Calculated properties

W(110) on top of Al-terminated Ti2AlN(0001) / r2SCAN+rVV10 / work of separation: 4.84 J m⁻² / metal–substrate work of adhesion W_a (not exceeding 2σ_metal): 4.84 J m⁻² / contact angle: 76.3 degrees / equilibrium interface separation d_eq: 2.17 angstrom
cubic Nb(110) grown on cubic Na2O(110), lattice match 3 / r2SCAN+rVV10 (remark: this method failed a lab check: work of separation) / work of separation: 1.63 J m⁻²
Pnma Ca2GeO4(100) on P63/mmc BN(0001) / r2SCAN+rVV10 / work of separation: 0.386 J m⁻² / smallest cross-interface atomic separation: 2.83 angstrom / dipole potential step across the interface: 0.0347 eV
rhombohedral CdCN2(01-12) grown on TiO2(101) [P42/mnm], lattice match 2 / r2SCAN+rVV10 / work of separation: 0.773 J m⁻² / smallest cross-interface atomic separation: 2.16 angstrom / dipole potential step across the interface: -0.966 eV
cubic Yb(111) grown on cubic BP(111)B / r2SCAN+rVV10 (remark: this method failed a lab check: work of separation) / work of separation: 2.90 J m⁻²
W(110) on top of Mo2C(110) / r2SCAN+rVV10 / work of separation: 4.66 J m⁻² / metal–substrate work of adhesion W_a (not exceeding 2σ_metal): 4.66 J m⁻² / contact angle: 79.0 degrees / equilibrium interface separation d_eq: 1.98 angstrom
cubic PbS(100) grown on hexagonal MoTe2(0001) / r2SCAN+rVV10 / work of separation: 0.402 J m⁻² / smallest cross-interface atomic separation: 3.73 angstrom / dipole potential step across the interface: -0.101 eV
cubic ScAuSn(110) grown on orthorhombic Sb2S3(100) / r2SCAN+rVV10 / work of separation: 1.21 J m⁻² / smallest cross-interface atomic separation: 2.46 angstrom / dipole potential step across the interface: -0.630 eV